At the DFT-HSE06 level, the (11-20) surface of Ta3MoGa2C2 [P3m1] (6.2-Å-thick slab) shows a mean density of states in a window of roughly ±0.2 eV centred on E_F of 0.394 states/eV per atom.
According to HSEsol, the (10-10) surface of La3Pd6Zn2Al [P-3m1] (9.8 Å film) has a mean density of states in a window of roughly ±0.2 eV centred on E_F of 0.479 states/eV per atom.
At the DFT (LDA) level, a neutral In-on-Ga antisite (next to 4 Sb) in InGa3P2Sb2 [P-4m2] (32-atom cell, from the pure elements) (remark: doubtful: it includes the strain energy of another functional's geometry) shows a formation enthalpy of 0.23 eV.
At the DFT-HSE06 level, the (11-20) surface of Pt2AuZn7 [P3m1] (4.3-Å-thick slab) shows a calculated band gap E_g of 0.00 eV.
According to HSE12+SOC, the (001) surface of Y2PbTe4 [C2/m] (20.4-Å-thick slab) has a valence band maximum below the vacuum level of 5.93 eV.
At the rMS-RPBEl level, the (010) surface of K2N2F [C2/m] (7.6-Å-thick slab) shows a mean density of states in a window of roughly ±0.2 eV centred on E_F of 0.668 states/eV per atom.
According to DFT-HSE06, the (010) surface of MgAu3Zn4 [C2/m] (5.5-Å-thick slab) has a mean density of states in a window of roughly ±0.2 eV centred on E_F of 0.319 states/eV per atom.
According to mBEEF, rutile IrO2 has a mean density of states in a window of roughly ±0.4 eV centred on E_F of 0.467 states/eV per atom.
According to PET-OMat-S (machine-learned potential), a neutral Ni-on-Hf antisite defect (NiHf) (14-fold site) in HfPdNiAl [P-6m2] (32-atom host supercell, chemical potentials taken from the elemental phases) has a formation enthalpy of 2.30 eV.
At the DFT-HSE06 level, Y3Cu2In3 [P31m] shows a mean density of states in a window of roughly ±0.4 eV centred on E_F of 0.523 states/eV per atom.
According to r2SCAN+SOC, an Al dopant on an In site (AlIn) in antiperovskite Ni3InN (1 in every 8 substituted) has a mean density of states in a window of roughly ±0.4 eV centred on E_F of 0.386 states/eV per atom.
According to optB86b-vdW, a sheet of AsP [P21/m] (4 layers) has a valence band maximum below the vacuum level of 4.94 eV.
According to vdW-DF3-opt1, Bi substituting for Sc (next to 3 Si and 3 Te) in Sc8Si3Te4Se [R-3m] (1 in 16) has a mean density of states in a window of roughly ±0.4 eV centred on E_F of 0.359 states/eV per atom.
At the DFT-PBEsol level, the (100) surface of SrPt2ZnGe [I-4m2] (4.3-Å-thick slab) (remark: doubtful) shows a workfunction of 3.56 eV.
At the DFT-HSE06 level, Ga2PBi [I-42d] shows a calculated band gap E_g of 0.46 eV.
At the WC level, a neutral Sb-site vacancy (VSb) in Au3Sb2 [P21/c] (Sb-rich limit, 30-atom supercell) (remark: doubtful: it includes the strain energy of another functional's geometry) shows a formation enthalpy of 0.19 eV.